First-principles data

Within SevenNet-0 (machine-learned potential), Cu4Hg2SnPbSe8 (Imm2, orthorhombic) is found to have a volume of 26.1 Å³ per atom.